Computed values

Calculations on Ni2Al2Si (P3m1, No. 156) (double counting: fixed, bands: pbesol, kelvin: 600) with PBEsol+DMFT at 600 K with a fixed double counting, paramagnetic yield an E_g (DMFT, paramagnetic) of 0.0 eV, a DMFT mass enhancement 1/Z of 1.10, a linear specific-heat coefficient γ (DMFT, per f.u.) of 2.6 mJ/(mol K²), a largest long-lived local moment along one axis in paramagnetic DMFT of 0.01 μ_B and a highest DMFT-calculated instantaneous local moment along the quantization axis of 0.94 μ_B.
Calculations on Fe8Rh7Ag (Pm-3m, No. 221) (double counting: fixed, bands: r2scan, kelvin: 600) with r2SCAN+DMFT at 600 K with a fixed double counting, paramagnetic yield an E_g (DMFT, paramagnetic) of 0.0 eV, a largest long-lived local moment along one axis in paramagnetic DMFT of 2.78 μ_B and a highest DMFT-calculated instantaneous local moment along the quantization axis of 2.95 μ_B.